Computed values

diamond cubic Si (Fd-3m), S on Si's site next to interstitial Cl, charge 0, spin 1/2, about Cs symmetry, nucleus: Si with 4 Si at 2.35 to 2.36 Å, 3.4 Å from the atom with the most spin | HSE06 (remark: the isotropic part lacks core polarization) | eigenvalue of A(²⁹Si) closest to zero: -30.1 MHz | ²⁹Si hyperfine parameter A_2 (principal values ordered by magnitude): -33.3 MHz | ²⁹Si A-tensor eigenvalue of greatest magnitude: -35.8 MHz
Se(SiMe3)2 adsorbed on α-cristobalite SiO2(101) with 4.9 single silanols per nm², molecular adsorption, coverage 0.61 nm⁻² | rev-vdW-DF2//r²SCAN+rVV10 (remark: the same calculation in r2SCAN+rVV10 missed its lab check) | energy of adsorption, negative when adsorption is favorable: -0.77 eV
Ti-Ni-Cu compound TiNi2Cu (Pmmn), at the r2SCAN equilibrium geometry, lattice constants ordered a < c < b | LAK + Boltzmann transport with a constant mean free path (remark: the same calculation in r2SCAN missed its lab check; so anisotropic that a polycrystal's value can lie far from the mean) | single-band carrier concentration at 295 K from the absolute value of the mean R_H: 7.75 ×10²² cm⁻³ | Hall-effect mobility at 295 K per nm of carrier mean free path: 0.678 cm² V⁻¹ s⁻¹
gas-phase reaction ZnCl(NEtMe) → ZnHCl + MeN=CHMe | ωB97M(2)//PBE0-D3(BJ) (remark: not checked against measurements) | enthalpy of activation, ΔH‡, at T = 298 K for one step: 175.7 kJ/mol